DFT results

| Compound | Space group | Case | Functional | Result |
|---|---|---|---|---|
| CaLaSeTe | P4/mmm, no. 123 | (1+1) SL | HSE06 | mean density of states in a window of roughly ±0.4 eV centred on EF 0.306 states/eV per atom |
| intermetallic Hf2Ti3Rh | R-3m, no. 166 | - | SevenNet-0 (machine-learned potential) | elastic tensor component C44 16.59 GPa; Poisson's ratio νH in the Hill approximation 0.451; aggregate compressional wave velocity VP 4.033 km/s; vt (polycrystal) 1.211 km/s; elastic-constant Debye temperature TD 156.4 K |